According to GGA-PBE, In2PAs (P-4m2) (at 2 GPa) has a volume per atom of 27 Å^3/atom.
According to GGA-PBEsol, MgZnGe2O6 (R3) (+1.6% uniaxial strain parallel to [0001]) has an average strain perpendicular to the loading direction of -0.273 %.
At the PW91 level, CsCl-type MnZn (+1.6% biaxial strain parallel to (001), zero out-of-plane strain) shows an electronic density of states near the Fermi level (within about 0.4 eV) of 0.612 states/eV per atom and a largest single-site spin moment (m_max) of 3.431 μB. Experiment gives unstrained Mn0.50Zn0.50 (alloy, β1, CsCl type, Pm-3m) an ordered moment of 3.4 μB (for Mn, canted, total Mn moment, neutron diffraction).
At the GGA-PBE level, BaSrO2 (R-3m) (remark: doubtful) shows a static εr of 34.